Calculated properties

tricarbonyl(1,3-cyclohexadiene)ruthenium adsorbed on bare W(110), 0.88 intact molecules per nm²; r2SCAN+rVV10 (remark: at best metastable, as a reacted form is lower in r2SCAN+rVV10); shortest bond from adsorbate Ru to surface W 2.73 Å; shortest bond from adsorbate C to surface W 2.15 Å; shortest bond from adsorbate O to surface W 2.13 Å; largest change in C-O bond length on adsorption 0.221 Å; largest change in Ru-C bond length on adsorption 0.096 Å; largest change in C-C bond length on adsorption -0.013 Å